Calculated properties

According to ωB97X-D3(BJ), the encounter complex for gas-phase conversion of HfHCl$_3$ and AlH$_3$ into HfH$_2$Cl$_2$ and AlH$_2$Cl by ligand exchange (singlet state) has a H-Al Mayer bond order (extra bond between the reactants) of 0.59 and a sum of Hirshfeld atomic charges Σq over the fragment from reactant 1 of -0.13 e.